First-principles data

When orthorhombic sodium lithium copper telluride (Na2LiCuTe2) (space group Ibam) is calculated with HSE06 hybrid DFT, the calculated smallest direct gap is 2.31 eV, the calculated band gap including spin-orbit coupling is 2.10 eV and the calculated direct gap E_g,dir with spin-orbit coupling included is 2.10 eV.